Simulation summary

formula	symmetry	method	net moment [μB per atom]	observed
YFeB14	Imma	DFT-r2SCAN	0.0	-
Mg2FeB6	Pbam	DFT-r2SCAN	0.0	-
CeCd2MnO6	P21/c	r²SCAN+U	0.0	-
NaTl2V3F12	R-3m	r²SCAN+U	0.3	-
Sr3CaMnO6	R-3c	r²SCAN+U	0.0	-
La2Co3PdAs4	P-4m2	DFT-r2SCAN	0.0	-
K2TlUS4	P2/m	r²SCAN+rVV10	0.0	-
Co2CrGe	P4/mmm	DFT-r2SCAN	1.0	-
NaZnMoF6	P-31c	r²SCAN+U	0.0	-
Sc3Co4As4	Immm	DFT-r2SCAN	0.0	-
RbNiAsBr6	P312	r²SCAN+U+rVV10	0.2	-
GdBiO3	Cm	DFT-r2SCAN	0.0	-
MnV(PO4)2	P1	r²SCAN+U	0.0	-
LaFeO3	P4mm	r²SCAN+U	0.0	LaFeO3 (orthorhombic perovskite, Pnma): saturation moment per atom = 0.0088 μB (single crystal, in a saturating field, weak ferromagnetic moment of canted antiferromagnet, bulk)
InPuOTe2	P4/nmm	r²SCAN+rVV10	0.9	-
LiMgCdF6	P4_2nm	DFT-r2SCAN	0.1	-
GdNpRu2	P4/mmm	DFT-r2SCAN	2.5	-
NaLi2NpBr6	R3	r²SCAN+U	0.4	-
V3Ir3Pt2	Immm	DFT-r2SCAN	0.0	-
Sr2ScMoO6	P-1	r²SCAN+U	0.0	-
RbCoRuF6	P-1	r²SCAN+U	0.1	-
CsNpTaO6	Imma	r²SCAN+U	0.0	-
Fe3GeC	C2/c	DFT-r2SCAN	0.0	-
Tl2PaI2Cl4	C2/m	r²SCAN+rVV10	0.1	-
Co5Al2SiB2	P4/mbm	DFT-r2SCAN	0.1	-
V2Pt9Al	P4/mmm	DFT-r2SCAN	0.0	-
La4GdSe5	R-3m	r²SCAN+rVV10	0.0	-
NaPuSnBr6	P-31c	r²SCAN+rVV10	0.6	-
Pb4Os6O19	I23	DFT-r2SCAN	0.0	-
K3Ba2UTe6	C2/m	r²SCAN+rVV10	0.0	-
Na4UTe5	I4/m	r²SCAN+rVV10	0.0	-
La2Zr3Sn4	P21/c	DFT-r2SCAN	0.2	-